Simulation summary

| crystal | symmetry | case | functional | magnetic moment [μB/atom] |
|---|---|---|---|---|
| FeB2 (iron diboride) | P63/mmc | (10-10)-oriented surface, 9.6 Å thin film | PBEsol | 0.1 |